Calculated properties

| compound | space group | functional | D(E) averaged from about 0.2 eV below to about 0.2 eV above EF [states/eV per atom] |
|---|---|---|---|
| TaW4 | I4/m | HISS | 0.272 |